Computed values

1. transition state of the gas-phase ligand metathesis of RhCl3 with SiH2I2 yielding RhCl2I and SiH2ClI, reaction in the triplet state: ωB97X-D3(BJ) breaking rhodium–chlorine bond distance 2.33 Å, order of the breaking rhodium-chlorine bond from Mayer analysis 0.62, breaking silicon–iodine bond distance 2.73 Å, order of the breaking silicon-iodine bond from Mayer analysis 0.63, distance between the Rh and I atoms of the bond being made 2.54 Å, MBO of the forming Rh–I bond 0.86
2. first-order saddle point of the gas-phase ligand-exchange reaction RhCl3 + SiH3N(CH3)2 -> Rh(N(CH3)2)Cl2 + SiH3Cl, reaction in the triplet state: ωB97X-D3(BJ) breaking rhodium–chlorine bond distance 2.52 Å, order of the breaking rhodium-chlorine bond from Mayer analysis 0.51, breaking silicon–nitrogen bond distance 2.34 Å, order of the breaking silicon-nitrogen bond from Mayer analysis 0.29, distance between the Rh and N atoms of the bond being made 1.93 Å, MBO of the forming Rh–N bond 0.86